Simulation summary

Formula & Case & Method & E$_{LUMO}$ − E$_{vac}$ of the slab after reaction, with any gaseous byproduct removed [eV] \\
\hline
α-cristobalite SiO$_2$(101) at a hydroxyl coverage of 4.9 nm⁻² (one OH per silanol Si) & reaction O-La(iPrCp)2* + H2O + H2O → O-La(iPrCp)(OH)* + iPrCpH + H2O (co-reactant's ligand exchange; following O-H* + La(iPrCp)3 → O-La(iPrCp)2* + iPrCpH; the grafted La is bonded to two O and two OH of the surface), in-plane supercell area of 1.63 nm² & HSE06-D3(BJ)//r²SCAN+rVV10 & -1.23 \\